Simulation summary

organosilicate glass (SiCOH) with CH3/Si = 2/3 (Si27C18O45H54 model), reaction Si-CH3 + H2S → Si-SH + CH4 of one molecule with one Si-CH3 bond, a single typical 1.85 Å bond between the attacked Si (bound to 3 O, 1 C) and the leaving C (bound to 3 H, 1 Si, angles to the bond 108°, 112°, 113°) | r2SCAN+rVV10 (remark: the glass is a bond-switching model) | zero-point correction to the energy of the molecule beside the bond before it reacts (relative to the free gas and the empty glass) 0.06 eV | zero-point correction to the transition-state energy (relative to the free gas and the empty glass) 0.05 eV | zero-point correction to the reaction energy (from the free gas and the empty glass, with the by-product removed to the gas) 0.07 eV
clean Rh(111), O atom (in C4MoO4; bonded to C; O-C 1.17 Å) of reacted Mo(CO)6 (split into C4MoO4 (on Rh) and 2 × CO (on Rh)), 1.01 nm⁻² coverage | r2SCAN on r2SCAN+rVV10 geometries (remark: other products may be lower) | Bader charge of O (ground state) -1.15 e | Bader charge of O (with the core hole, counting its charge) -0.74 e | adsorbate's gain of Bader electrons with the core hole (which overstates the charge transfer) 0.85